Calculated properties

According to DFT-r2SCAN, KFeMo2O8 [P-3m1] has a bulk elastic modulus of 40 GPa. At the DFT-r2SCAN level, YRhAl [Pnma] shows a theoretical density of 6.35 g cm⁻³, a cohesive energy of 5.34 eV per atom and a DOS(EF) of 0.548 per eV per atom. According to DFT-PBE, U4As3 [I-43d] has a V/N of 22.4 A^3/atom. At the DFT-r2SCAN level, CsKCa2F6 [Fm-3m] (NSP calculation) shows a shear modulus G of 30 GPa and a tensile modulus of 76 GPa.